{"formula": "Ga1 O3 V1", "sg": "Cmcm", "case": "(010) surface plane, 12.1 Å thick film", "xc": "r²SCAN", "remark": "not the ground state", "E_surf [J m-2]": 1.08}
{"formula": "Cu1 V3", "sg": "Cmmm", "case": "(100) surface plane, 9.2 Å thick film", "xc": "optPBE-vdW", "remark": "doubtful: it includes the strain energy of another functional's geometry", "E_surf [J m-2]": 2.45}
{"formula": "Cu2 Hf1 Pd5", "sg": "I4/mmm", "case": "(100) surface plane, 10.0 Å thick film", "xc": "r2SCAN+SOC", "remark": "doubtful: it includes the strain energy of another functional's geometry", "E_surf [J m-2]": 1.86}
{"formula": "Bi3 Sc1 Se6", "sg": "P21/m", "case": "(010) surface plane, 8.0 Å thick film", "xc": "SOGGA", "remark": "doubtful: it includes the strain energy of another functional's geometry", "E_surf [J m-2]": 0.40}
{"formula": "Ag6TeO6", "sg": "R-3", "case": "(11-20) surface, 10.3 Å film", "xc": "SG4", "remark": "doubtful: it includes the strain energy of another functional's geometry", "E_surf [J m-2]": 0.63}
{"formula": "As1 Ba1 Bi1 Ca1 Cd1", "sg": "Cmc21", "case": "(010) surface plane, 9.3 Å thick film", "xc": "PET-OMAD-S (machine-learned potential)", "E_surf [J m-2]": 0.43}
{"formula": "MgPb2S3", "sg": "Immm", "case": "(001) surface, 12.2 Å film", "xc": "MS1", "remark": "doubtful: it includes the strain energy of another functional's geometry", "E_surf [J m-2]": 0.31}
{"formula": "Al1 Ga2 Y6", "sg": "P-62m", "case": "(10-10) surface plane, 6.7 Å thick film", "xc": "LDA", "remark": "doubtful: it includes the strain energy of another functional's geometry", "E_surf [J m-2]": 1.18}